According to EAM (force field), WMo6 (I4/mmm) has a lowest optical phonon at the zone centre (negative if imaginary) of 87.17 cm⁻¹.
According to PBEsol+D3(BJ), Bi on the Se site in MgZnSeTe (#160) (1-in-16 replacement) (remark: doubtful: it includes the strain energy of another functional's geometry) has a substitution energy of 3.6 eV.
At the r2SCAN meta-GGA level, Ba₄SiGe₇ (#146) shows a hole mass (harmonic mean over directions) of 0.212 m_e and an energy of mixing from BaSi2 and BaGe2 in the P4332 structure of 1.319 meV/atom.
According to HLE16, In₅Ga₃P₈ (#8) has a calculated widest gap near the Fermi level of 1.182 eV and a calculated gap between filled and empty levels of 1.182 eV.
At the HSE06 hybrid DFT level, Tl₄NiPtBr₈ (#139) shows a hole mass (harmonic mean over directions) of 0.577 m_e and an energy of mixing from Tl2PtBr4 and Tl2NiBr4 in the P4/mmm structure of -0.874 meV/atom.
According to optB88-vdW, Li on the Ga site in HfNiGa (#189) (1-in-9 replacement) has a density of states within about 0.4 eV of the Fermi level of 0.490 states/eV per atom.
According to HISS+SOC, the (101̄0) facet of K₄ZnSb₂ (#166) (film thickness 8.6 Å) has an ionization energy of 2.6 eV.
According to DFT (PBEsol), Fr₄TlBr₅ (#79) (remark: doubtful) has a hole mass (harmonic mean over directions) of 2.788 m_e.